Computed values

1. W3SiGe5 (No. 5): DFT (PBEsol) VRH shear modulus G 113.7 GPa, E_VRH 286.2 GPa, maximum phonon frequency at Γ (simulation cell) 354.5 cm^-1, mixing energy relative to WSi2 and WGe2 in the P6222 structure 14.34 meV/atom, Hill-averaged Poisson ratio 0.259, speed of sound (longitudinal, polycrystalline) 5.431 km s⁻¹